Task: estimate the DD-r²SCAN result for Ti on Mg's site next to a vacancy of O in MgO [Fm-3m] (in its lowest form at each charge) (remark: the supercell may bias an open shell's anisotropy; not checked against measurements).
Answer: lowest principal elastic dipole moment at charge 0 (positive sign: defect expands the lattice) 4.1 eV, middle principal value of the elastic dipole tensor Pij at q = 0 (positive = expands the crystal) 5.9 eV and largest principal value of the elastic dipole tensor in charge state 0 (positive for lattice expansion) 5.9 eV

Task: estimate the hybrid DFT (HSE06) result for the Al(Ti)–Y(Ti) complex in anatase TiO2 (charge -1, spin 1/2, about Cs symmetry, nucleus: Y with 6 O at 2.12 to 2.34 Å, part of the defect, 2.34 Å from the atom with the most spin) (remark: this charge is never the stable one; the isotropic part lacks core polarization).
Answer: A_iso(⁸⁹Y) 5.03 MHz and ⁸⁹Y uniaxial hyperfine constant (A∥ − a_iso)/2 -0.51 MHz

Task: estimate the binary-encounter-Bethe (BEB) theory on G0W0 levels//ωB97X-D3(BJ) result for gaseous BeBr2 (name: beryllium dibromide) (remark: not checked against measurements).
Answer: total electron impact ionisation cross-section at 100 eV 9.22 Å², total electron impact ionisation cross-section at 200 eV 6.84 Å², total electron impact ionisation cross-section at 500 eV 3.80 Å² and total electron impact ionisation cross-section at 1000 eV 2.26 Å²

Q: What does LAK on r²SCAN geometries give for an O atom (bonded to 3 In and 1 Zn; 3.33 Å from the defect) at an O vacancy with one H 3.5 Å away (charge -1; as H on metal; the missing O was bonded to 2 In and 1 Ga; the metals nearest to the vacant site are In at 1.7 Å, In at 1.8 Å, In at 2.1 Å, In at 3.0 Å and In at 3.6 Å) in a-In–Ga–Zn–O with cation ratio In:Ga:Zn = 4:1:1 (remark: such values missed their lab check; a learned potential made the glass; it may ionize in a larger cell; metals trap two of the electrons, and in HSE06 such forms are almost never as stable as charge +1)?
A: The oxygen-17 quadrupolar coupling C_Q is 2.75 MHz.